crystal; system; theory; remark; harmonic vibrational frequency of the band's lowest mode [cm^-1]; ω_harm (highest mode of the band) [cm^-1]; vibrational wavenumber (harmonic, probing field normal to the surface) [cm^-1]; band position (harmonic, electric vector parallel to the surface) [cm^-1]
α-cristobalite SiO2(101) with 4.9 single silanols per nm²; "band of the bend of OH bonded to Si (mixed with the Si-O stretch of O bonded to B and Si; Si-O stretch of OH bonded to Si; 2 modes per cell) at the reacting site after the step O-H* + BCl3 → O-BCl2* + HCl, 1.6 nm² cell"; r2SCAN+rVV10; "such values missed their lab check in r2SCAN+rVV10; the product may have lower forms"; 865; 880; 880; 874